DFT results

The reaction SiCl4 → SiCl3* + Cl* (opening one of the surface's Si-O bonds) on dehydrated amorphous SiO2 with 1.4 free OH groups per nm² and strained, exposed Si atoms (1.45 nm² supercell) was studied in r2SCAN+rVV10 (remark: this method missed its lab check on barriers; one patch of a glass that a learned potential made; the slab has a lower form), where its E_TS − E_IS, with the adsorbed state as initial state (IS) equals 0.65 eV and its TS energy relative to separated reactants equals 0.09 eV.
The etch step (*Si)2(*SiH)SiH + HF(g) → (*Si)2(*SiH)SiF + H2(g) (HF replacing H) on (2×1)-reconstructed Si(100) carrying one H on every dimer atom (1.18 nm² surface cell) was studied in rev-vdW-DF2//r2SCAN+rVV10 (remark: r2SCAN+rVV10 missed its lab check on barriers), where its forward activation barrier starting from the adsorbed reactant equals 1.24 eV, its TS energy relative to separated reactants equals 1.05 eV, its energy barrier of the back reaction from the adsorbed products equals 2.08 eV and its overall barrier including desorption (largest rise from any state to a later one) equals 1.24 eV.